DFT results

With DFT-PBEsol, we obtain for rhombohedral Zn2STe(11-20) surface (space group R3m, No. 160) (film thickness 6.1 Å) an average nearest-neighbor distance of 2.354 Å, a film thickness (nucleus to nucleus) of 4.696 Å and a shortest interatomic distance d_min of 2.249 Å.

With DFT-PBEsol, we obtain for wurtzite CdO(11-20) surface (space group P63mc, No. 186) (film thickness 5.5 Å) an average nearest-neighbor distance of 2.129 Å, a film thickness (nucleus to nucleus) of 3.687 Å and a shortest interatomic distance d_min of 2.102 Å.